Calculated properties

| crystal | symmetry | system | method | remark | result |
|---|---|---|---|---|---|
| hexagonal VCr₂P₃ | P6₃/mmc | - | r2SCAN | - | net spin moment 0.00 Bohr magnetons per atom |
| cubic Sc₂PdPt₃Al₂ | Pn-3m | - | PBE | - | net spin moment 0.00 Bohr magnetons per atom |
| monoclinic CaCd(OH)₄ | Pm | - | HSE06 | - | calculated bandgap 4.54 eV |
| tetragonal LiPbIrF₆ | I-4 | - | HSE06 | - | calculated direct band gap 3.96 eV |
| trigonal Rh₃TiTe₆ | P-31c | non-spin-polarized | r2SCAN | - | formation enthalpy -0.55 eV atom⁻¹ |
| tetragonal EuIrGa₃ | I4mm | - | r2SCAN | - | maximum local magnetic moment 6.75 Bohr magnetons; magnetization 0.00 T; absolute DOS spin polarization at EF 0.0 %; energy gain of the FM state over the most stable alternative spin configuration -10 meV per magnetic atom |
| orthorhombic MnIrP | Pnma | - | r2SCAN | - | cell volume per atom 13.7 Å³/atom |
| monoclinic SrPbLu₂O₆ | P2₁ | - | HSE06 | - | calculated bandgap 3.77 eV |
| tetragonal LiPdH | P4/mmm | - | the RPA on formation and cohesion (on PBE's orbitals) | - | formation energy E_f at the RPA level -0.37 eV atom⁻¹; cohesive energy E_coh from ACFDT-RPA 2.83 eV atom⁻¹ |
| monoclinic KBe₂F₅ | C2/c | - | r2SCAN+rVV10 | - | net spin moment 0.00 Bohr magnetons per atom |
| rhombohedral CsSnBSe₃ | R3 | - | r2SCAN+rVV10 | - | ρ 4.43 g cm⁻³; signed distance to the hull of all other phases (positive above) 259 meV/atom; energy of cohesion 3.59 eV atom⁻¹ |
| Li2MnCl4 | Fd-3m | - | r2SCAN+U, fully quasi-harmonic | - | average linear thermal expansion coefficient at 300 K from r2SCAN+U in the full quasi-harmonic approximation 38.1 ppm/°C |
| orthorhombic FrAlHBr₃ | Pnma | - | HSE06+D3 | - | calculated bandgap 6.31 eV |
| orthorhombic Rb₂NaOsO₆ | Imm2 | - | r2SCAN | - | ρ 5.18 g cm⁻³; energy of cohesion 4.19 eV atom⁻¹ |
| Sc2MnFe3 | P63/mmc | - | r2SCAN | - | ρ 5.78 g cm⁻³; signed distance to the hull of all other phases (positive above) 73 meV/atom; energy of cohesion 4.30 eV atom⁻¹; electronic density of states at the Fermi level N(EF) 0.78 per eV per atom |
| monoclinic BeTi(PO₄)₂ | C2 | - | r2SCAN | - | ρ 2.46 g cm⁻³; signed distance to the hull of all other phases (positive above) 57 meV/atom; energy of cohesion 5.86 eV atom⁻¹ |
| Li3Mg2Si | P63/mmc | - | PBE | - | cell volume per atom 17.3 Å³/atom |
| orthorhombic CaCo₃O₄ | Pmn2₁ | - | r2SCAN+U | the magnetic order is undecided | net spin moment 0.38 Bohr magnetons per atom |
| trigonal CsCoFeO₄ | P31c | - | r2SCAN+U | - | maximum local magnetic moment 3.55 Bohr magnetons; magnetization 0.00 T; energy gain of the FM state over the most stable alternative spin configuration -579.2 meV per magnetic atom |
| rhombohedral NaLiB₂O₄ | R3 | - | r2SCAN+rVV10 | - | calculated direct band gap 5.39 eV |
| monoclinic vanadyl difluoride | Cc | - | HSE06 | - | calculated direct band gap 3.91 eV |
| MnCu2Zn | F-43m | - | r2SCAN | - | formation enthalpy -0.05 eV atom⁻¹ |
| monoclinic ScC₂O₄Cl₃ | C2/m | - | r2SCAN+rVV10 | - | ρ 2.07 g cm⁻³; signed distance to the hull of all other phases (positive above) 76 meV/atom; energy of cohesion 5.26 eV atom⁻¹ |
| orthorhombic MnPd₃O₆ | Cmmm | - | r2SCAN+U | - | formation enthalpy -0.97 eV atom⁻¹ |
| hexagonal Ti₃Pd₃AlSi₂ | P-62m | - | r2SCAN | - | cell volume per atom 15.0 Å³/atom |
| monoclinic Zn₂Be₃Se₅ | C2 | - | r2SCANh | - | cell volume per atom 19.2 Å³/atom |
| tetragonal PdCuBe₂ | P4/mmm | non-spin-polarized | r2SCAN | - | cell volume per atom 10.4 Å³/atom |
| BiCrO4 | I41/a | bands: r2scan, kelvin: 600 | r2SCAN+DMFT on the frontier bands at 600 K, paramagnetic | - | screened local moment along a single axis in paramagnetic frontier-band DMFT 1 Bohr magnetons |
| cubic Ni₂GaO₄ | Fd-3m | - | r2SCAN+U | - | formation enthalpy -1.50 eV atom⁻¹ |
| hexagonal Zn₂Fe₂O₅ | P6₃/mmc | - | r2SCAN+U | - | net spin moment 0.00 Bohr magnetons per atom |
| ullmannite-type IrSbSe | P2₁3 | - | HSE06 | - | calculated bandgap 1.91 eV |
| Zr3Te4F4 | P3m1 | - | r2SCAN+D4 | - | calculated band gap Eg of an isolated single layer 0.84 eV |